Computed values

According to PBE+U, Eu2Zr2Si3Sb5 (P-4m2) has a volume of 24.6 Å³ per atom.
At the PET-MAD-S 1.6 (machine-learned potential) level, HfZrSi2 (P21/c) (uniaxial strain ε = -1.5% along [001]) shows an energy relative to the unstrained cell of 2.587 meV/atom and a uniaxial stress, positive in tension of -3.229 GPa.
According to DFT (PBEsol), HfZrTi2Se8 (C222) has a volume of 23.4 Å³ per atom.
According to PET-MAD-S 1.6 (machine-learned potential), Sb2O5 (P21/c) ((100) plane strained biaxially by +0.8%) has an energy relative to the unstrained cell of 1.482 meV/atom and a mean in-plane stress, positive in tension of 2.580 GPa.